Simulation summary

formula, symmetry, functional, ΔE(VB1–VB2) [eV]
C11H16O5, P-1, r2SCAN+rVV10, 0.07
rubidium sodium tin bromide (RbNa2Sn2Br7), Imm2, r2SCAN+rVV10, 0.39
C6H6N2O4S, P2_1, r2SCAN+rVV10, 0.00
sodium molybdenum oxide (Na2Mo4O13), P-1, r2SCAN, 0.00
Rb2H2Se, C2/c, r2SCAN+rVV10, 0.00
FrAl5S8, C2/m, r2SCAN, 0.04
CsBr2, I4/mmm, r2SCAN+rVV10, 0.14
YScSe3, Pnma, r2SCAN, 0.10
K2TiBr4Cl2, C2/m, r2SCAN+rVV10, 0.16
barium cobalt oxide (Ba3Co2O8), R-3m, r2SCAN+U, 0.00
C18H12Cl2N2O, P-1, r2SCAN+rVV10, 0.07
C11H12Cl2N2S2, Fdd2, r2SCAN+rVV10, 0.00